DFT results

Formula	Symmetry	Method	Theoretical band gap [eV]
CuNi2O4	Fd-3m	AM05	0.00